DFT results

a Si dangling bond (backed by three C) with added F near the interface of Al2O3 on 4H-SiC(0001), 0.9 Å into the 4H-SiC from interface 1, the Si face, (0001), of 4H-SiC against Al2O3; HSE06 (remark: one site in one model; the site was built around H, so may be tight; a lower structure may be missing; not checked against measurements); binding energy (positive if bound) relative to interstitial F 4.8 Å into the 4H-SiC (Fermi level at the VBM of 4H-SiC) 4.55 eV